{"compound": "CeZn5", "space_group": "P6/mmm", "method": "r²SCAN", "magnetic moment [μB per atom]": 0.00}
{"compound": "CrMnFeAl", "space_group": "R3m", "method": "r²SCAN", "magnetic moment [μB per atom]": 0.00}
{"compound": "Cr2NiPt5", "space_group": "Pbam", "method": "r²SCAN", "magnetic moment [μB per atom]": 0.58}
{"compound": "Y2Ga", "space_group": "Pnma", "method": "r²SCAN", "magnetic moment [μB per atom]": 0.34}
{"compound": "K2NiTiS4", "space_group": "C2/c", "method": "r2SCAN+rVV10", "magnetic moment [μB per atom]": 0.00}
{"compound": "Tl2HgPuS4", "space_group": "P2/m", "method": "r2SCAN+rVV10", "magnetic moment [μB per atom]": 0.00}
{"compound": "TiFe6P4", "space_group": "P-6m2", "method": "r²SCAN", "magnetic moment [μB per atom]": 0.00}
{"compound": "TiBr2", "space_group": "P63mc", "method": "r2SCAN+U+rVV10", "magnetic moment [μB per atom]": 0.00}
{"compound": "ammineite (Cu(NH3)2Cl2)", "method": "r2SCAN+U+rVV10", "magnetic moment [μB per atom]": 0.00}
{"compound": "CsNpBr6", "space_group": "R-3m", "method": "r2SCAN+rVV10", "magnetic moment [μB per atom]": 0.00}
{"compound": "In2CrTe4", "space_group": "P-3m1", "method": "r2SCAN+rVV10", "magnetic moment [μB per atom]": 0.56}
{"compound": "NiV2Se4S2", "space_group": "C2/m", "method": "r2SCAN+rVV10", "magnetic moment [μB per atom]": 0.00}